Calculated properties

Compound; Symmetry; System; Theory; Result
Cs2Cu2GeBr6; C2/m; -; HSE06; "calculated direct gap Eg^dir 2.30 eV; bandgap calculated with spin–orbit coupling (SOC) 2.02 eV"
intermetallic La2Au2In; P4/mbm, no. 127; -; r2SCAN; bulk modulus 72 GPa
barium zinc manganese telluride BaZnMnTe3; Cmcm, no. 63; -; HSE06; "calculated direct gap Eg^dir 1.68 eV; bandgap calculated with spin–orbit coupling (SOC) 1.61 eV"
Mn3RhAl4; P2/m; -; r2SCAN; "11 component of the elastic stiffness tensor in Voigt notation 237 GPa; 12 component of the elastic stiffness tensor in Voigt notation 71.1 GPa; 13 component of the elastic stiffness tensor in Voigt notation 6.3 GPa; 22 component of the elastic stiffness tensor in Voigt notation 214 GPa; 23 component of the elastic stiffness tensor in Voigt notation 66.1 GPa; 33 component of the elastic stiffness tensor in Voigt notation 249 GPa"
intermetallic Fe2IrCu; Cmmm, no. 65; Mössbauer signal from 193Ir nuclei; r2SCAN; isomer shift (IS) at the Ir site relative to Ir metal 0.90 mm/s
Y6FeSn2; P-62m; -; r2SCAN; electronic density of states at the Fermi level N(EF) 0.32 per eV per atom
barium tin sulfide BaSn2S3; P21/m, no. 11; -; r²SCAN+rVV10; "11 component of the elastic stiffness tensor in Voigt notation 70.8 GPa; 12 component of the elastic stiffness tensor in Voigt notation 20.2 GPa; 13 component of the elastic stiffness tensor in Voigt notation 19.9 GPa; 22 component of the elastic stiffness tensor in Voigt notation 54.5 GPa; 23 component of the elastic stiffness tensor in Voigt notation 27.8 GPa; 33 component of the elastic stiffness tensor in Voigt notation 55.3 GPa"
intermetallic Ce3Au6Sn5; Pmmn, no. 59; -; r2SCAN; ΔEf -0.64 eV per atom
intermetallic BaCaAl; I4mm, no. 107; -; r2SCAN; bulk modulus 20 GPa
cesium potassium plutonium chloride Cs4KPu3Cl12; Im-3m, no. 229; -; r²SCAN+U; ΔEf -2.33 eV per atom
LaSb3O9; Cmcm; -; r2SCAN; average electron effective mass 0.38 m_e
intermetallic Sc5CuIn4; P4/mmm, no. 123; -; r2SCAN; "free-carrier plasma energy without interband screening 3.53 eV; smallest eigenvalue of the unscreened plasma frequency tensor 2.61 eV; lowest volume plasmon energy Ep 12.91 eV; solar absorptance of an opaque sample 47 %; T_vis of a 10 nm film 26 %; energy width ΔE of the hyperbolic window 0.00 eV"
C2H12F6N2O6P2U2; P-1; -; r²SCAN+rVV10; spontaneous magnetization 0.15 T
intermetallic La6Pt13Ga4; Im-3m, no. 229; -; r2SCAN; ΔEf -1.12 eV per atom
InTi5Se2S6; C2/m, no. 12; -; r2SCAN; "nearest-neighbour bond length d(Ti–S) 2.39 angstrom; nearest-neighbour bond length d(Ti–Se) 2.56 angstrom; nearest-neighbour bond length d(In–Se) 3.30 angstrom"
Ca3Mg2Zn2; C2/m; -; r2SCAN; "mean Bader charge on calcium atoms 1.24 e; mean Bader charge on magnesium atoms -0.10 e; mean Bader charge on zinc atoms -1.77 e"